First-principles data

Formula & Symmetry & Case & Functional & Remark & Net spin moment of the cell [μB] & Largest spin moment on one atom [μB] \\
\hline
LiNbO₂ (lithium niobite) & #194 & substitutional Ir on the Li site, 12.5% Ir-doped & BLYP & - & 2 & 1.434 \\
MgMnTeO₆ & #149 & neutral interstitial Te, calculated in a cell of 27 atoms & EV93 & not the ground state & 7.001 & 2.518 \\
Mg₂ZrSnO₆ & #146 & neutral Mg vacancy (site 2 of 2), calculated in a cell of 40 atoms & DFT-r2SCAN & - & 2 & 0.284 \\
K₂MgC₂O₆ & #166 & substitutional Na on the Mg site, 1/4 substitution & MS-PBEl & doubtful: the moment doesn't fit the electron count, so bands are partly filled on this k-mesh & 0.777 & 0.035 \\
monoclinic zinc tungsten oxide & - & substitutional Lu on the W site, 1/4 substitution & r2SCAN+D3(BJ) & - & 3 & 0.756 \\
SnTiO3 & - & neutral Ti vacancy in a sheet, 30-atom cell & DFT-r2SCAN & - & 2 & 0.326 \\
Rb2SeCl6 & Fm-3m & neutral Cl-on-Se antisite, 36-atom cell & DFT-PBEsol & - & 1 & 0.346 \\
Zn₂Cr₃O₈ & #12 & substitutional Ga on the Zn site, 1/4 substitution & HISS & - & 13 & 2.285 \\
KPO₂H₂ & #15 & substitutional Ge on the P site, 1/4 substitution & mBJ & - & 1 & 0.503 \\
Mg₄Zn₄S₇Se & #6 & substitutional Cl on the S site (site 5 of 7), 1/14 substitution & DFT (LDA) & doubtful: the moment doesn't fit the electron count, so bands are partly filled on this k-mesh & 0.569 & 0.088 \\
InAl₇P₃As₅ & #8 & neutral As vacancy (site 3 of 5), calculated in a cell of 48 atoms & DFT-PBEsol & - & 1 & 0.081 \\
InGa₃P₃Sb & #156 & substitutional Zn on the Ga site (next to 1 P and 3 Sb), 1/12 substitution & DFT (LDA) & doubtful & 0.000 & 0.000 \\